Computed values

- diamond cubic elemental silicon (Fd-3m), arsenic–oxygen defect pair (As_Si–O_i), charge +1, Cs symmetry, local vibrational mode: the highest of 2, an asymmetric Si-O-Si stretch: HSE06 at r2SCAN's lattice harmonic wavenumber (64-site cell, one k-point) 1148 cm-1
- bare β-Si3N4(0001), gain peak (mostly the antisymmetric deformation of CH3 bonded to N) in the infrared difference spectrum (after less before, reacting groups only, field normal to the surface, 20 cm-1 line width) of the step Hf(NEtMe)4 → Hf(NEtMe)3* + NEtMe*, 1.5 nm² cell: r2SCAN+rVV10 (remark: such values missed their lab check in r2SCAN+rVV10; the product may have lower forms) harmonic wavenumber 1508 cm-1
- m-hafnium dioxide, calcium–hydrogen defect pair (Ca_Hf–H_i), charge -1, C1 symmetry, local vibrational mode: the highest of 3, mainly a stretch of O-H: HSE06 at r2SCAN's lattice (remark: rough, as the stretch pulls hard on its neighbours) harmonic wavenumber 3296 cm-1
- α-cristobalite SiO2(101) surface with 4.9 single silanol groups per nm², gain peak (mostly the symmetric C-H stretch of CH3 bonded to N) in the infrared difference spectrum (after less before, reacting groups only, field normal to the surface, 20 cm-1 line width) of the step O-H* + HfCp(NMe2)3 → O-Hf(C5H5)(NMe2)2* + HNMe2, simulation cell of 1.6 nm²: r2SCAN+rVV10 (remark: such values missed their lab check in r2SCAN+rVV10; the product may have lower forms) harmonic wavenumber 2951 cm-1
- gaseous GeI2, name: diiodogermylene: ωB97X-D3(BJ) harmonic wavenumber (mode 1 of 3 in ascending order) 80 cm-1, harmonic wavenumber (mode 2 of 3 in ascending order) 256 cm-1, harmonic wavenumber (mode 3 of 3 in ascending order) 258 cm-1
- B1 magnesium monoxide, nitrogen–sodium defect pair (N_O–Na_Mg), charge +3, C1 symmetry, local vibrational mode: the highest of 3: HSE06 at r2SCAN's lattice (remark: its lab check passed, but had no case like this) harmonic wavenumber 1100 cm-1